Simulation summary

r2SCAN predicts that PtPd3Y4 (space group Pmm2, no. 25) has a bare conduction-electron plasma energy E_p of 4.45 eV, a minimum Drude plasma frequency over polarization directions of 3.16 eV, a first (lowest) plasmon energy of 11.60 eV, a plasmonic figure of merit −ε′/ε″ at 633 nm of 0.16, a solar absorptivity of the opaque material of 44 % and a visible light transmission (VLT) through a 10 nm film of 32 %.
r2SCAN predicts that MgSr2Ge2O7 melilite has a pressure derivative of the band gap of 40.1 meV/GPa, a calculated band gap volume deformation potential of -3.36 eV, a calculated dE_g^dir/d ln V of -2.85 eV and a bulk modulus B of 83.9 GPa.
r2SCAN predicts that AlTi7 (space group Fm-3m, no. 225) has a reflectivity (450 nm) of 51 %, a reflectivity (550 nm) of 51 %, a reflectivity (633 nm) of 55 % and a reflectivity (650 nm) of 55 %.
r2SCAN gives NiFe4Ta (space group F-43m, no. 216) an ε_2^inter(3 eV) of 14 and an ε_2^inter(5 eV) of 11.
r2SCAN with spin–orbit coupling predicts that ThCs2Br2Cl4 (space group C2/m, no. 12) has a spin splitting of the valence band of 0.00 meV, a valence-band spin-splitting coefficient α of 0.00 eV Å, a spin splitting Δ_CB of 0.00 meV and a conduction-band spin-splitting coefficient α of 0.00 eV Å.
r2SCAN predicts that RhLiNaCl6 (space group P-31c, no. 163) has an electronic density of states at the Fermi level N(E_F) of 0.52 per eV per atom.
r2SCAN+U predicts that MoRb2F6 (space group P-3m1, no. 164) has a mean Mo spin magnetic moment including the spin polarization it induces of 2 Bohr magnetons.
r2SCAN+rVV10 predicts that Au2BaAsSe4 (space group I222, no. 23) has a plasma frequency of 1.69 eV, a √⟨v_F²⟩ of 2.64 ×10⁵ m/s, a ρ·λ of 48.5 ×10⁻¹⁶ Ω m², a minimum plasma frequency of 1.41 eV, a ħω_p (max) of 2.02 eV and a ρλ along the most favorable axis of 33.1 ×10⁻¹⁶ Ω m².
r2SCAN predicts that Rh3V (space group P63/mmc, no. 194) has a real relative permittivity (n² − k²) at 633 nm of -1.0 and an imaginary relative permittivity (2nk) at 633 nm of 77.
r2SCAN predicts that Rh6Y2B (space group Fm-3m, no. 225) has a volume-normalized absorption cross section of a small nanosphere in water (400–700 nm) of 16 μm²/μm³ and a volume-normalized absorption cross section of a small nanosphere in water (700–1350 nm) of 4.7 μm²/μm³.
r2SCAN predicts that Co7Y3Si2 (space group R-3m, no. 166) has a mean atomic volume of 14.6 Å3/atom.
r2SCAN predicts that BiNi5La12 (space group Immm, no. 71) has a number of electrons in occupied 6s states per Bi atom of 1.7, a normalized first moment of the occupied Bi 6s projected density of states about E_F of -11.00 eV, a number of electrons in occupied 6p states per Bi atom of 3.7 and a normalized first moment of the occupied Bi 6p projected density of states about E_F of -2.63 eV.
r2SCAN gives La3ScMg4 (space group P4/mmm) an energy width ΔE of the hyperbolic window of 0.00 eV and an interband ε_2 averaged over 800–2500 nm of 39.
r2SCAN gives BeLi2F4 (space group R-3, no. 148) an ab-plane hole mass of 41 m0 and a c-axis hole mass m_h,c of 6.4 m0.
r2SCAN shifted to the HSE06 gap predicts that CrBaLi3N3 (space group R-3, no. 148) has a long-wavelength index of refraction of 2.77, an ε_inf of 7.68, a n(589 nm) of 3.03, a long-wavelength Δn of 0.217, a birefringence value (Δn) at λ = 589 nm of 1.784 and a direct absorption edge (α = 1 μm⁻¹) of 1.58 eV.
r2SCAN+rVV10 predicts that CaBa2Te2 (space group P4/mbm, no. 127) has a number of electrons in occupied 5p states per Ba atom of 6.0, a normalized first moment of the occupied Ba 5p projected density of states about E_F of -14.76 eV, a number of electrons in occupied 5s states per Te atom of 1.9, a normalized first moment of the occupied Te 5s projected density of states about E_F of -11.90 eV, a number of electrons in occupied 5p states per Te atom of 5.4 and a normalized first moment of the occupied Te 5p projected density of states about E_F of -3.65 eV.
r2SCAN+U gives Fe4CoMgO8 (space group R3m, no. 160) a main component V_zz of the EFG tensor at Mg of -0.24 ×10²¹ V/m², a Mg-site field-gradient asymmetry parameter of 0.00, a Mg quadrupolar coupling constant C_Q (absolute value) of 1.16 MHz, a maximum magnesium nuclear quadrupole resonance (NQR) frequency of 0.349 MHz, a main component V_zz of the EFG tensor at Co of 0.108 ×10²¹ V/m² and a Co-site field-gradient asymmetry parameter of 0.00.
r2SCAN gives Zn2Ag5Sr (space group Immm, no. 71) (remark: metallic, and in good metals electrons carry most of the heat) a bulk-to-shear modulus ratio of 3.54, a compressional wave velocity of 3.46 km s⁻¹, a transverse sound velocity of 1.57 km s⁻¹, an average elastic wave velocity v_m of 1.76 km s⁻¹, a Θ_D of 193 K and a minimum lattice thermal conductivity κ_min of 0.50 W m⁻¹ K⁻¹.
r2SCAN gives AgFr2F6 (space group I4/mmm, no. 139) a modulus of the Ag atomic spin moment with SO coupling of 0.38 Bohr magnetons.
r2SCAN predicts that W3CrO12 (space group P1, no. 1) has a bulk elastic modulus of 44 GPa.
r2SCAN gives Al2Cu4HfCa (space group P-6m2, no. 187) a plasma frequency of 3.86 eV, a √⟨v_F²⟩ of 4.79 ×10⁵ m/s, a ρ·λ of 17.7 ×10⁻¹⁶ Ω m², a minimum plasma frequency of 2.15 eV, a ħω_p (max) of 4.48 eV and a ρλ along the most favorable axis of 13.9 ×10⁻¹⁶ Ω m².
r2SCAN with spin–orbit coupling gives SrLu2O4 (space group Fd-3m) a spin splitting of the valence band of 0.00 meV, a valence-band spin-splitting coefficient α of 0.00 eV Å, a spin splitting Δ_CB of 0.00 meV and a conduction-band spin-splitting coefficient α of 0.00 eV Å.
r2SCAN predicts that Mg15Sc2La2 (space group R-3m, no. 166) has an electronic density of states at the Fermi level N(E_F) of 0.67 per eV per atom.
r2SCAN predicts that Ag3La5 (space group P63/mcm, no. 193) has an ε_2^inter(3 eV) of 6.3 and an ε_2^inter(5 eV) of 3.2.
r2SCAN+rVV10 predicts that Bi2GeS4 (space group R-3m, no. 166) has an electron effective mass m* of 0.27 m0.
r2SCAN with spin–orbit coupling predicts that NbCo7 (space group Fm-3m) has a niobium orbital moment m_orb for S ∥ a of -0.010 Bohr magnetons.
r2SCAN predicts that LaAuZn2Ga (space group Imm2) has a Fermi-level DOS including spin-orbit effects of 0.54 per eV per atom.
r2SCAN predicts that Hf4ZnAl (space group C2/m) has an average Zn Bader charge of -1.11 e and an average Al Bader charge of -1.02 e.
r2SCAN predicts that Sn2Au4Y3Si2 (space group Immm, no. 71) has an ε_2^inter(0.5 eV) of 35, an ε_2^inter(0.75 eV) of 31, an ε_2^inter(1 eV) of 34, an ε_2^inter(1.25 eV) of 29, an ε_2^inter(1.5 eV) of 26 and an ε_2^inter(2 eV) of 23.
r2SCAN+rVV10 predicts that SnAuSb2 (space group Cmmm, no. 65) has an ε_2^inter(3 eV) of 5.4 and an ε_2^inter(5 eV) of 3.2.
r2SCAN predicts that SnRuSc2 (space group P4/mmm, no. 123) (remark: metallic, and in good metals electrons carry most of the heat) has an electronic thermal conductivity at 300 K from the Wiedemann–Franz law (PBEsol) of 33 W m⁻¹ K⁻¹, a bulk-to-shear modulus ratio of 2.46, a compressional wave velocity of 4.68 km s⁻¹, a transverse sound velocity of 2.41 km s⁻¹, an average elastic wave velocity v_m of 2.69 km s⁻¹, a Θ_D of 297 K and a minimum lattice thermal conductivity κ_min of 0.72 W m⁻¹ K⁻¹.
r2SCAN predicts that Ru5W2SiB2 (space group P4/mbm, no. 127) has a real relative permittivity (n² − k²) at 633 nm of 15 and an imaginary relative permittivity (2nk) at 633 nm of 29.